an O vacancy with 2 N in place of 2 O beside it near the interface of amorphous SiO2 on amorphous InGaZnO4, 0.8 Å into the amorphous InGaZnO4 from interface 1
functional: TASK
remark: one site in one model; a metastable level in HSE06; involves a charge at which two N have bonded as N2 or its anion; includes a wider rearrangement of the stack; an unsure charge correction; the same calculation in HSE06 missed its lab check
transition level above valence band of amorphous InGaZnO4 (+6/+5): 1.78 eV
transition level above valence band of amorphous InGaZnO4 (+5/+4): 2.43 eV
transition level above valence band of amorphous InGaZnO4 (+4/+3): 2.30 eV
transition level above valence band of amorphous InGaZnO4 (+3/+2): 1.22 eV